PBE run on orthorhombic CoNi₄Si₁₀ (Immm), neutral silicon vacancy (VSi) (next to 4 Ni), 30-atom cell, from the pure elements finished: E_f = 1.0 eV